* ScCuSi (scandium copper silicide) (space group P6_3/mmc, no. 194): PET-MAD-S 1.6 (machine-learned potential) (remark: without LO-TO splitting) highest-frequency Γ mode without LO–TO splitting 361 cm^-1